| crystal | system | theory | remark | O 1s core-level binding energy (CLBE, from the surface's pre-adsorption vacuum level, aligned to one measured peak) [eV] | ΔBE(O 1s) vs. the substrate peak [eV] | O 1s XPS shift due to initial-state effects, measured from the substrate's own peak [eV] | ΔBE_final(O 1s) vs. substrate peak [eV] |
|---|---|---|---|---|---|---|---|
| a-SiO2 functionalized with OH at 4.1 groups/nm² | surface O atom (bonded to Si, and to Ge of the adsorbate; level with the adsorbate-free surface's top heavy atom; one of 2 alike) beside the adsorbed product of the step O-H* + O-GeCl3* → (O)2GeCl2* + HCl (earlier: GeCl4 binds at O-H and loses Cl as HCl), coverage 0.69 per nm² | r2SCAN ΔSCF on r2SCAN+rVV10 geometries | its lab check passed, but had no case like this; one small patch, and a learned potential made the glass; the surface is metastable, as it has a lower form; the product may have lower forms | 538.09 | -0.12 | 0.11 | -0.23 |
| aminated monoclinic HfO2(001) slab with 3.8 NH2 and 3.8 OH per nm², both in bridge sites | O atom (bonded to H and C; donating an H bond to N, donating an H bond to O) of intact adsorbed acetylacetone (enol), coverage 0.95 per nm² | r2SCAN ΔSCF on r2SCAN+rVV10 geometries | its lab check passed, but had no case like this; the surface is metastable, as it has a lower form; at best metastable, as a reacted form is lower | 538.64 | 3.93 | 2.58 | 1.35 |